Computed values

## GaAs [F-43m], interstitial Ni at the As core of the Lomer edge dislocation, Burgers vector 1/2⟨110⟩, line along ⟨110⟩, glide plane (001), core structure: 5/7 ring, one defect per 16.0 Å of line
HSE06 on r²SCAN geometries results
remark: not checked against measurements; the crystal between the cell's cores is strongly sheared
most stable charge state at the dislocation core with the Fermi level 47% of the way up the gap: 0.00 e
lowest-formation-energy charge state in the bulk crystal, EF − EV = 47% of Eg: 0.00 e
Fermi level above the bulk VBM at which the defect in the bulk changes between charge states +1 and 0: 0.60 eV

## an extra Au atom in organosilicate glass (SiCOH) with CH2 as a quarter of its bridges, Fermi level at mid-gap
DFT-r2SCAN results
remark: not checked against measurements; the glass is a bond-switching model; no lower charge was tried
lowest-energy charge state: -1 e

## SiC (silicon carbide) [#216], substitutional Mo on the Si site at the C-core 90° Shockley partial, Burgers vector 1/6⟨112⟩, line along ⟨110⟩, glide plane (111), core structure: glide set, with the double-period reconstruction, one defect per 12.3 Å of line
HSE06 on r²SCAN geometries results
remark: not checked against measurements
thermodynamically stable defect charge state at the core, midgap Fermi level: 0.00 e
most stable charge state in the bulk with the Fermi level at mid-gap: 1 e
ε(+1/0) − E_VBM,bulk at the core: 0.95 eV
ε(0/-1) − E_VBM,bulk at the core: 1.91 eV
Fermi level above the bulk VBM at which the defect in the bulk changes between charge states +2 and +1: 0.61 eV
Fermi level above the bulk VBM at which the defect in the bulk changes between charge states +1 and 0: 1.27 eV

## an extra Rh atom in amorphous SiO2 of ordinary density, built by bond switching, Fermi level at mid-gap
r²SCAN+rVV10 on r²SCAN geometries results
remark: not checked against measurements; the glass is a bond-switching model
lowest-energy charge state: 1 e

## an extra Co atom in amorphous Y2O3, Fermi level at mid-gap
PBEsol on r²SCAN geometries results
remark: not checked against measurements; a learned potential made the glass
lowest-energy charge state: 1 e

## excess Cd atom in non-crystalline Si3N4, Fermi level at mid-gap
HSE06 on r²SCAN geometries results
remark: not checked against measurements; a learned potential made the glass; no lower charge was tried; the guest binds to a flaw of the glass in some cells
lowest-energy charge state: 0.00 e

## GaN (gallium(III) nitride) [#186], substitutional Cd on the Ga site at a pure-edge threading dislocation (b = a), Burgers vector 1/3⟨11-20⟩, line along [0001], glide plane (1-100), core structure: 5/7 ring, one defect per 10.4 Å of line
HSE06 on r²SCAN geometries results
remark: not checked against measurements
most stable charge state at the dislocation core with the Fermi level 51% of the way up the gap: 0.00 e
lowest-formation-energy charge state in the bulk crystal, EF − EV = 51% of Eg: -1 e
ε(0/-1) − E_VBM,bulk at the core: 1.81 eV
Fermi level above the bulk VBM at which the defect in the bulk changes between charge states 0 and -1: 0.40 eV

## excess Nb atom in non-crystalline InGaZnO4, Fermi level at mid-gap
r²SCAN+rVV10 on r²SCAN geometries results
remark: not checked against measurements; a learned potential made the glass; the cell was lower at charge +4, which isn't counted
lowest-energy charge state: 5 e